Lu2Ni12As7 (P-6), r2SCAN structure / PBEsol + Boltzmann transport with a constant mean free path (remark: not checked against measurements) / transverse orbital magnetoresistance ratio averaged over three axes for field times mean free path of 100 T nm: 2.8 % / transverse orbital magnetoresistance ratio averaged over three axes for field times mean free path of 1000 T nm: 87 % / three-axis-averaged longitudinal orbital magnetoresistance at Bλ = 100 T·nm: 1.3 % / three-axis-averaged longitudinal orbital magnetoresistance at Bλ = 1000 T·nm: 24 %
amorphous InGaZnO4 of low density (5.24 g/cm³), O atom (bonded to 2 Ga and 1 Zn; to 1 In, 2 Ga and 1 Zn without the defect; 3.40 Å from the defect) at an O vacancy (charge +2; the missing O was bonded to 1 In and 2 Ga; nearest metals Ga at 1.9 Å, Ga at 2.0 Å, In at 2.6 Å, In at 3.0 Å and Zn at 3.5 Å) / DFT (r2SCAN) (remark: not checked against measurements; a learned potential made the glass; without the cell's charged background, about 0.2 eV higher per unit of positive charge; with the core hole its sign may differ) / O 1s XPS binding energy shift (initial-state approximation) referenced to the mean of all O sites in the defect-free film: -0.32 eV / defect-induced initial-state shift in the O 1s binding energy of the same atom: -0.28 eV
AlMe3 adsorbed on bare bixbyite In2O3(111), coverage 0.56 per nm², intact / HSE06-D3//r2SCAN+rVV10 (remark: not checked against measurements; counts from the monomer, though the vapour can be largely dimers; at best metastable, as a reacted form is lower in r2SCAN+rVV10) / adsorption energy E_ads (negative = exothermic): -2.53 eV
bare (110) face of molybdenum, reaction MoOCl4 → MoOCl3* + Cl* at a full inhibitor layer of butanal (bound by butanal → C4H7O* + ½ H2; 5.9 per nm²), 1.54 nm² periodic slab model / r2SCAN+rVV10 (remark: an unconfirmed saddle; the inhibitors move aside, over an unknown barrier) / Bader charge of the reacting Cl atom at the transition state: -0.66 e
Si(100)-(2×1), with one H on each dimer atom, C atom (in C10H14IrO4; bonded to 3 H and C; one of 4 alike) of the adsorbed product of the step Si-H* + Ir(acac)3 → Si-Ir(acac)2* + Hacac, coverage 0.85 per nm² / r2SCAN ΔSCF on r2SCAN+rVV10 geometries (remark: its lab check passed, but had no case like this; the product may have lower forms) / carbon 1s ionisation energy referred to the adsorbate-free surface's vacuum level after calibration against a single measured line: 290.08 eV
amorphous 4:2:3 indium-gallium-zinc oxide, O atom (bonded to 1 In, 1 Ga and 1 Zn at 1.84 to 2.20 Å), melt-quench model no. 1, without defects / HSE06 on r2SCAN geometries (remark: such values missed their lab check; a learned potential made the glass) / oxygen-17 quadrupolar coupling C_Q: 5.04 MHz
amorphous SiO2 film surface with an areal OH density of 4.1/nm², reaction O-H* + Mo(cht)(CO)3 → O-Mo(CO)3(cht·H)* (Mo(cht)(CO)3 = tricarbonyl(cycloheptatriene)molybdenum) at a full inhibitor layer of (dimethylamino)trimethylsilane (bound by SiMe3(NMe2) + H* → SiC3H9* + C2H7N; 2.8 per nm²), 1.45 nm² periodic slab model / HSE06-D3(BJ)//r2SCAN+rVV10 (remark: not checked against measurements; from a constrained structure, not a true saddle; one patch of a glass that a learned potential made; the slab has a lower form; the true top may be higher) / transition-state level, with the zero of energy at the separated reactants: 1.88 eV / energy barrier with respect to the adsorbed state: 2.54 eV / ΔETS = ETS(with inhibitor) − ETS(without inhibitor), best site on each surface: 1.91 eV
amorphous silicon oxycarbide with 9% C and no H (modelled as Si42C10O64), reaction Si-O + H2O → Si-OH + H-O of one molecule with one Si-O bond, at one 1.63 Å bond picked as typical, with the attacked Si bonded to 3 O and 1 C, and the leaving O to 2 Si at an angle of 139° to the bond / transition-state theory on r2SCAN+rVV10 (remark: not checked against measurements; the glass is a bond-switching model; other bonds change too; may be several orders of magnitude too high; the highest of 3 saddles; includes the molecule's move from another atom, where it may react more easily; rough, as the saddle's unstable mode wasn't resolved; no tunnelling or back reaction) / log10 of the rate constant in s⁻¹ from the pre-reaction complex at 25 °C: -11.6
α-PdCl2(110), reaction Pd(TMEDA)* + 2 Cl* → Pd vacancy + PdCl2(TMEDA)(g) (TMEDA = tetramethylethylenediamine) at a top Pd atom (originally bonded to 4 Cl), 1.55 nm² cell / r2SCAN+rVV10 (remark: not checked against measurements) / energy cost of releasing the etch product from the surface into the gas phase: 3.36 eV
gas-to-solid reaction forming one TiSi2(s) from TiF4(g) and 4 SiH2I2(g), with 2 SiF2(g), 4 H2(g) and 4 I2(g) as by-products / ωB97M(2) with measured sublimation enthalpies and rev-vdW-DF2's formation energy of the solid (remark: the same calculation in ωB97M-V missed its lab check) / reaction enthalpy at 298 K: 6.83 eV
Ba-doped polar orthorhombic HfO2 (Pca2₁) with Ba on 3.12% of cation sites and charge-compensating vacancies on 1.56% of O sites, zero stress, single Hf31BaO63 SQS, single domain, axis 1 ∥ long axis, axis 3 ∥ P (fluorite reference) / DFT (r2SCAN) (remark: not checked against measurements) / d33: -1.5 pm/V / d31: -3.9 pm/V / d32: -2.5 pm/V / d15: -3.9 pm/V / d24: 5.7 pm/V / d33,f (clamped film, along c): -3.37 pm/V
the reaction MoCl* → Mo* + Cl* on Mo/Si-terminated tetragonal MoSi2(110) / rev-vdW-DF2 (remark: this method missed its lab check) / intrinsic activation energy of the surface step, from the adsorbed reactant: 0.84 eV